Crystal  Space group  Method  Result
Ba₂InO₄ (barium indium oxide)  I4/mmm  r2SCAN+rVV10  theoretical density 6.43 g cm⁻³; formation energy ΔE_cp relative to the most competing phases 60 meV/atom; cohesion energy 5.00 eV/atom; DOS at E_F 0.34 per eV per atom
BaPd2Au3  P6/mmm  r²SCAN  theoretical density 12.50 g cm⁻³; formation energy ΔE_cp relative to the most competing phases -12 meV/atom; cohesion energy 3.97 eV/atom; DOS at E_F 0.26 per eV per atom
LiNb₈O₁₄ (lithium niobium oxide)  Pbam  r²SCAN  theoretical density 5.78 g cm⁻³; formation energy ΔE_cp relative to the most competing phases 55 meV/atom; cohesion energy 6.65 eV/atom; DOS at E_F 0.17 per eV per atom
Cr-Co compound CrCo  P4/mmm  r²SCAN  theoretical density 7.76 g cm⁻³; formation energy ΔE_cp relative to the most competing phases 221 meV/atom; DOS at E_F 0.86 per eV per atom